Calculated properties

1. Cu2CaGeSe4 (I-42m): r²SCAN + SOC hole-band spin splitting 0.00 meV, k-linear spin-splitting coefficient of the valence band 0.08 eV Å, conduction band spin-splitting energy 0.00 meV
2. Y3SbO7 (P-1): r²SCAN + SOC hole-band spin splitting 0.00 meV, k-linear spin-splitting coefficient of the valence band 0.00 eV Å, conduction band spin-splitting energy 0.00 meV, conduction-band spin-splitting coefficient α 0.00 eV Å